DFT results

formula, space group, system, method, result
Ge2SeTe, Cm, "+2% biaxial strain in the (010) plane, other dimensions held", DFT (r2SCAN), mean distance to the nearest neighbour 2.680 Å; shortest distance from Se to its first shell of neighbours 2.630 Å; longest distance from Se to its first shell of neighbours 3.353 Å
CrMoB8, "C2/m, no. 12", fixed CrMnB8 cell, DFT-PBEsol, mean distance to the nearest neighbour 1.758 Å; mean distance from the Mo site to its 12 nearest neighbours 2.186 Å